{"compound": "hexagonal BN", "system": "beryllium–beryllium defect pair (Be_B–Be_B), at the measured lattice, charge 0, spin 1, about C1 symmetry, nucleus: N with 2 B at 1.42 to 1.43 Å and 1 Be at 1.60 Å, 2.54 Å from the atom with the most spin", "method": "DD-PBE0 on HSE06 geometries", "isotropic ¹⁴N hfcc [MHz]": 9.05, "dipolar hyperfine coupling T of ¹⁴N (A∥ = A_iso + 2T) [MHz]": 3.85, "¹⁴N nuclear quadrupole coupling constant [MHz]": -1.19, "local spin population from Voronoi analysis [electrons]": 0.141}
{"compound": "wurtzite GaN", "space_group": "#186", "system": "magnesium–calcium defect pair (Mg_Ga–Ca_Ga), charge -1, spin 1/2, about Cs symmetry, nucleus: N with 2 Ga at 1.93 Å, 1 Mg at 2.09 Å and 1 Ca at 2.23 Å, with the most spin", "method": "PBEsol on HSE06 geometries", "isotropic ¹⁴N hfcc [MHz]": 15.3, "dipolar hyperfine coupling T of ¹⁴N (A∥ = A_iso + 2T) [MHz]": 25.0, "¹⁴N nuclear quadrupole coupling constant [MHz]": 2.40, "local spin population from Voronoi analysis [electrons]": 0.544}
{"compound": "2H-AlN", "system": "rhenium atom occupying an aluminum lattice site (Re_Al), charge +2, spin 1, about C3v symmetry, nucleus: N with 4 Al at 1.87 to 1.90 Å, 3.72 Å from the atom with the most spin, mean of 6 alike", "method": "r2SCAN on HSE06 geometries", "remark": "in a test radical the isotropic part was over 25% off the all-electron value", "isotropic ¹⁴N hfcc [MHz]": 0.50, "dipolar hyperfine coupling T of ¹⁴N (A∥ = A_iso + 2T) [MHz]": 0.12}
{"compound": "beta-Si3N4", "space_group": "#176", "system": "silicon–silicon defect pair (Si_N–Si_N), charge -1, spin 1/2, on the N site with 3 Si at a mean 1.73 Å and the N site with 3 Si at a mean 1.73 Å, about C1 symmetry, nucleus: N with 3 Si at 1.69 to 1.77 Å, 1.77 Å from the atom with the most spin", "method": "r2SCAN on HSE06 geometries", "remark": "this charge is never the stable one; in a test radical the isotropic part was over 25% off the all-electron value", "isotropic ¹⁴N hfcc [MHz]": 42.1, "dipolar hyperfine coupling T of ¹⁴N (A∥ = A_iso + 2T) [MHz]": 5.55}
{"compound": "HfZrO4", "space_group": "Pc", "system": "Al on Zr's site next to N on O's site, polar orthorhombic phase, Hf and Zr in alternate (001) planes, charge -1, spin 1/2, on the O site with 1 Hf and 2 Zr at a mean 2.11 Å, about C1 symmetry, nucleus: N with 1 Al at 1.97 Å, 1 Hf at 2.22 Å and 1 Zr at 2.25 Å, part of the defect and with the most spin", "method": "HSE06", "isotropic ¹⁴N hfcc [MHz]": 22.5, "dipolar hyperfine coupling T of ¹⁴N (A∥ = A_iso + 2T) [MHz]": 37.9, "¹⁴N nuclear quadrupole coupling constant [MHz]": 5.71, "η": 0.18, "local spin population from Voronoi analysis [electrons]": 0.871, "net s-electron spin within the atom's projector augmented-wave sphere [electrons]": 0.019}
{"compound": "beta-Ga2O3", "system": "zinc–nitrogen defect pair (Zn_Ga–N_O), charge +3, spin 1/2, on the Ga site with 4 O at a mean 1.84 Å and the O site with 3 Ga at a mean 1.91 Å, about Cs symmetry, nucleus: N with 2 O at 1.36 Å, part of the defect and with the most spin", "method": "PBEsol on HSE06 geometries", "isotropic ¹⁴N hfcc [MHz]": 23.8, "dipolar hyperfine coupling T of ¹⁴N (A∥ = A_iso + 2T) [MHz]": 35.1, "¹⁴N nuclear quadrupole coupling constant [MHz]": 4.54, "local spin population from Voronoi analysis [electrons]": 0.584}
{"compound": "orthorhombic Si2N2O", "space_group": "#36", "system": "nitrogen–carbon defect pair (N_O–C_N), charge +1, spin 1/2, about C1 symmetry, nucleus: N with 1 C at 1.48 Å and 2 Si at 1.71 to 1.87 Å, part of the defect and with the most spin", "method": "DD-PBE0 on HSE06 geometries", "isotropic ¹⁴N hfcc [MHz]": 22.1, "dipolar hyperfine coupling T of ¹⁴N (A∥ = A_iso + 2T) [MHz]": 24.3, "¹⁴N nuclear quadrupole coupling constant [MHz]": -3.31, "local spin population from Voronoi analysis [electrons]": 0.469}
{"compound": "c-In2O3", "system": "nitrogen–nitrogen defect pair (N_O–N_O), charge +2, spin 1, about C2 symmetry, nucleus: N with 1 N at 1.29 Å and 3 In at 2.25 to 2.47 Å, part of the defect and with the most spin, mean of 2 alike", "method": "PBEsol on HSE06 geometries", "isotropic ¹⁴N hfcc [MHz]": 6.87, "dipolar hyperfine coupling T of ¹⁴N (A∥ = A_iso + 2T) [MHz]": -9.85, "¹⁴N nuclear quadrupole coupling constant [MHz]": 0.70, "local spin population from Voronoi analysis [electrons]": 0.771}